Computed values

r2SCAN+D3(BJ) predicts that potassium aluminum indium oxide (K₂AlInO₄) (P2/m) has a formation enthalpy of -2.21 eV/atom.
PBEsol predicts that HfCuNi3Zn (R3m) has a formation enthalpy of -0.36 eV/atom.
r²SCAN predicts that MgGeSb2O8 (C2/m) has a formation enthalpy of -1.62 eV/atom.
r²SCAN gives Ca₅Sb₂OTe (P4/mmm) a formation enthalpy of -1.86 eV/atom.
r2SCAN+rVV10 predicts that Zn₂F₃I (Cm) has a formation enthalpy of -1.96 eV/atom.
LDA gives yttrium nickel silicide (Y₂Ni₂Si) (Immm) (remark: doubtful: it includes the strain energy of another functional's geometry) a formation enthalpy of -0.66 eV/atom.
r2SCAN+D3(BJ)-ATM+SOC gives Cu2SbAsS8 (C2) a formation enthalpy of -0.07 eV/atom.
LAK predicts that Ba3MgO (Pm-3m) has a formation enthalpy of -1.13 eV/atom.
rev-vdW-DF2 gives SrCaIr2Si2 (P4mm) a formation enthalpy of -0.75 eV/atom.
rVV10 gives titanium tin platinum sulfide (TiSnPtS₆) (P3m1) a formation enthalpy of -0.78 eV/atom.
LDA predicts that Sc3Pt2Al (Immm) has a formation enthalpy of -1.03 eV/atom.
MACE-MPA-0 (machine-learned potential) predicts that δ-Pd₂Al₃ has a formation enthalpy of -0.75 eV/atom.
r2SCAN+SOC predicts that Ag₂GaSn intermetallic (P4/mmm) has a formation enthalpy of 0.13 eV/atom.
LDA predicts that CsSbO2 (C2/c) (remark: doubtful: it includes the strain energy of another functional's geometry) has a formation enthalpy of -1.74 eV/atom.
r²SCAN predicts that lithium potassium aluminum chloride (LiK₂AlCl₆) (Fm3̄m) has a formation enthalpy of -2.04 eV/atom.
vdW-DF-cx predicts that YZr2Al (P4/mmm) (remark: doubtful: it includes the strain energy of another functional's geometry) has a formation enthalpy of -0.21 eV/atom.
PET-OMAD-S (machine-learned potential) predicts that Cd₂Sn₂P₃Sb (C2) has a formation enthalpy of -0.04 eV/atom.
r²SCAN predicts that BaCuZnIn intermetallic (R3m) has a formation enthalpy of -0.24 eV/atom.
vdW-DF3-opt1 predicts that ZnGeS₂ (P3m1) has a formation enthalpy of -0.59 eV/atom.
LDA gives calcium strontium niobium oxide (Ca₃SrNb₂O₉) (P3̄m1) a formation enthalpy of -3.32 eV/atom.
MACE-MPA-0 (machine-learned potential) predicts that rock-salt germanium telluride has a formation enthalpy of -0.10 eV/atom. In the lab, GeTe (R3m) shows a formation enthalpy of -33.5 kJ/mol.
HSE06 predicts that zirconium arsenide (Zr₂As) (P6̄2m) has a formation enthalpy of -1.05 eV/atom.
LDA gives Cd₂Hg₂SeTe₃ (Pmm2) a formation enthalpy of -0.27 eV/atom.
SCAN predicts that barium copper hafnium sulfide (BaCu₂HfS₄) (I222) (remark: doubtful: it includes the strain energy of another functional's geometry) has a formation enthalpy of -1.36 eV/atom.